Compound, Space group, Theory, E_f [eV atom⁻¹]
CoMnN2 (cobalt manganese nitride), R3m, DFT-r2SCAN, -0.19
Ca3PN, Pm-3m, DFT-HSE06, -1.07